When TlBi4S7 (P-3m1) is calculated with r²SCAN+rVV10, the density is 6.79 g cm⁻³, the formation energy ΔEcp relative to the most competing phases is 72 meV per atom, the cohesive energy is 3.22 eV atom⁻¹ and the density of states at the Fermi level is 0.51 per eV per atom. We ran DFT (r2SCAN) on Ga2Ti8C4Sb3 (R3m) and found that its density is 5.37 g cm⁻³, its formation energy ΔEcp relative to the most competing phases is 59 meV per atom, its cohesive energy is 5.50 eV atom⁻¹ and its density of states at the Fermi level is 0.32 per eV per atom.